Simulation summary

According to HISS, interstitial O near the a-Al2O3/a-InGaZn4O7 interface (depth 0.6 Å in a-InGaZn4O7 from interface 2, coordination: 1 In + 1 O + 1 Zn (q = 0), 1 Al + 2 In + 1 Zn (q = -2)) (remark: one site in one model; a metastable level in HSE06; not converged with the cell's size; the same calculation in HSE06 missed its lab check) has a transition level above valence band of amorphous InGaZn4O7 (-1/-2) of 1.90 eV.